DFT results

pristine TiN(100), reaction [C6H6N]* + WOCl4 → Cl* + [C6H6N]WOCl3 at a full inhibitor layer of aniline (bound by aniline → C6H6N* + ½ H2; 4.5 per nm²), supercell area 1.78 nm², p_gas = 10 Pa by transition-state theory on optB88-vdW//r2SCAN+rVV10 (remark: not checked against measurements; from a constrained structure, not a true saddle; the top may be a constrained point on the way into the layer; with estimated vibrations) → log10 of the reactive sticking coefficient at 400 °C -12.3
bare Mo(110), reaction [C4H9O3P]H* + MoF6 → [C4H9O3P]MoF5* + HF at a full inhibitor layer of butylphosphonic acid (bound by BuPO3H2 → PC4H10O3* + ½ H2; 5.9 per nm²), less one molecule per cell,, 1.54 nm² cell, gas at 10 Pa by transition-state theory on r2SCAN+rVV10 (remark: not checked against measurements; each molecule is taken to wait as the bound ion; from a constrained structure, not a true saddle; the reference layer relaxed to a lower form; the top may be a constrained point on the way into the layer; with estimated vibrations) → log10 of the reactive sticking coefficient at 400 °C 0.0